First-principles data

We ran rVV10 on a substitutional Se impurity at the S site (SeS) (site 1 of 3) in MoSTe (space group P3m1) (1 out of 12) and found that its substitution energy is 0.41 eV.
We ran r²SCAN+rVV10 on a substitutional N impurity at the O site (NO) (4-fold site) in CaSc₂MoO₆ (space group R3) (1 out of 24) (remark: doubtful: it includes the strain energy of another functional's geometry) and found that its substitution energy is 2.66 eV.
When a substitutional Y impurity at the Pt site (YPt) (next to 6 Te) in mitrofanovite Pt₃Te₄ (space group R3̄m) (1 out of 21) is calculated with r²SCAN+SOC (remark: doubtful: it includes the strain energy of another functional's geometry), the substitution energy is -1.29 eV.
We ran DFT-HSE06 on Ga substituting for Fe in Cs4FeO3 (space group P-1) (1 in 4) and found that its substitution energy is 0.46 eV.
When N substituting for O (next to 4 Lu) in Lu2Ir2O7 (space group Fd-3m) (1 in 28) is calculated with DFT-HSE06, the substitution energy is 5.28 eV.
We ran AM05 on Ta substituting for V in NbVO5 (space group Pnma) (1 in 4) (remark: doubtful: it includes the strain energy of another functional's geometry) and found that its substitution energy is -1.14 eV.
We ran DFT-HSE06 on a substitutional Sn impurity at the Al site (SnAl) in ordered In₀.₂₅Ga₀.₂₅Al₀.₅N (space group I4̄2m) (1 out of 8) and found that its substitution energy is 4.93 eV.
When a substitutional Si impurity at the Te site (SiTe) in zinc-blende magnesium telluride (1 out of 16) is calculated with PET-OMat-S (machine-learned potential), the substitution energy is 4.05 eV.
When a substitutional Cd impurity at the Mn site (CdMn) (site 1 of 2) in Mn₄CrSe₈ (space group R3̄m) (1 out of 8) is calculated with MACE-MPA-0 (machine-learned potential), the substitution energy is 0.30 eV.
When a substitutional Li impurity at the Cu site (LiCu) in IrRhCuSi (space group F4̄3m) (1 out of 8) is calculated with DFT-PBEsol, the substitution energy is -1.39 eV.
We ran PET-OMAD-S (machine-learned potential) on a substitutional Ti impurity at the Nb site (TiNb) in NbCuIn₂ (space group P4/mmm) (1 out of 8) and found that its substitution energy is -0.56 eV.
When Sr substituting for Ba (4-fold site) in palmierite-type Ba3Nb2O8 (space group R-3m) (1 in 6) is calculated with DFT-PBEsol, the substitution energy is 0.14 eV.
We ran MACE-MPA-0 (machine-learned potential) on a substitutional K impurity at the Ag site (KAg) in elpasolite caesium silver bismuth chloride (1 out of 4) (remark: doubtful) and found that its substitution energy is -2.85 eV.
When a substitutional Mo impurity at the Bi site (MoBi) in Pd₂BiTe₃ (space group P3̄m1) (1 out of 6) is calculated with PET-OMAD-S (machine-learned potential), the substitution energy is 2.56 eV.
We ran BEEF-vdW on a substitutional Fe impurity at the Mo site (Fe_Mo) in V₃W₃Mo (space group P1̄) (1 out of 4) (remark: doubtful: it includes the strain energy of another functional's geometry) and found that its substitution energy is 0.39 eV.
We ran r²SCAN+D3(BJ)-ATM on a substitutional Br impurity at the O site (BrO) (next to 2 Ga and 1 Ta) in wolframite-type gallium orthotantalate (1 out of 16) (remark: doubtful: a missing or small moment may come from starting with too little spin, or none) and found that its substitution energy is 6.61 eV.
We ran optB88-vdW on a substitutional Mg impurity at the Ag site (MgAg) in AgZn₇Ga₄ (space group P3̄m1) (1 out of 4) (remark: doubtful: it includes the strain energy of another functional's geometry) and found that its substitution energy is -0.30 eV.
We ran DFT-PBEsol on Zn substituting for Hg in zinc-blende HgSe (space group F-43m) (1 in 16) and found that its substitution energy is -0.84 eV.
We ran r²SCAN+rVV10 on a substitutional Bi impurity at the In site (BiIn) in AuIn₂ (space group Fm3̄m) (1 out of 16) (remark: doubtful) and found that its substitution energy is 0.70 eV.
We ran optB88-vdW on a substitutional Ta impurity at the Ti site (TaTi) in TiPdGe (space group P31m) (1 out of 9) (remark: doubtful: it includes the strain energy of another functional's geometry) and found that its substitution energy is 0.99 eV.
We ran vdW-DF2 on a substitutional Zn impurity at the Al site (ZnAl) in TaRuCoAl (space group F4̄3m) (1 out of 8) (remark: doubtful: it includes the strain energy of another functional's geometry) and found that its substitution energy is 1.08 eV.
We ran DFT-PBEsol on In substituting for Zn in CdZnSeTe (space group Pmn21) (1 in 8) and found that its substitution energy is 0.99 eV.
We ran DFT-HSE06 on a substitutional Sb impurity at the Si site (SbSi) in Pd₃Ni₃GeSi₂ (space group P31m) (1 out of 6) (remark: doubtful: it includes the strain energy of another functional's geometry) and found that its substitution energy is 0.89 eV.
We ran DFT-HSE06 on a substitutional Cd impurity at the Ca site (CdCa) in CaFeCoC₂ (space group I4̄m2) (1 out of 5) and found that its substitution energy is 2.87 eV.
We ran rMS-RPBEl on a substitutional Au impurity at the Pt site (AuPt) in HfRhPtZn (space group I4̄m2) (1 out of 8) (remark: doubtful: it includes the strain energy of another functional's geometry) and found that its substitution energy is 1.11 eV.
When a substitutional Ge impurity at the P site (GeP) (site 2 of 2) in Al₇P₄As₃ (space group R3) (1 out of 12) is calculated with DFT-HSE06 (remark: doubtful: it includes the strain energy of another functional's geometry), the substitution energy is 2.88 eV.
We ran PET-OMat-S (machine-learned potential) on a substitutional Mn impurity at the Mo site (MnMo) in Mo₂GaC MAX phase (space group P6₃/mmc) (1 out of 16) and found that its substitution energy is 0.17 eV.
When a substitutional Hf impurity at the Nb site (HfNb) in NbW₆Mo (space group Cmmm) (1 out of 4) is calculated with DFT-PBEsol, the substitution energy is 0.28 eV.
We ran vdW-DF on a substitutional Ta impurity at the Ti site (TaTi) in pseudobrookite magnesium dititanate (1 out of 12) (remark: doubtful: it includes the strain energy of another functional's geometry) and found that its substitution energy is 0.96 eV.
When a substitutional Ir impurity at the Li site (IrLi) in ilmenite-type lithium metaniobate (space group R3̄) (1 out of 8) is calculated with SevenNet-0 (machine-learned potential), the substitution energy is 5.04 eV.
We ran DFT-r2SCAN on Sb substituting for S in LiAgAl2S4 (space group I-4) (1 in 16) and found that its substitution energy is 3.40 eV.
When Ti substituting for Ta in TaW2Mo3 (space group P4/mmm) (1 in 4) is calculated with DFT-PBEsol (remark: doubtful), the substitution energy is -0.17 eV.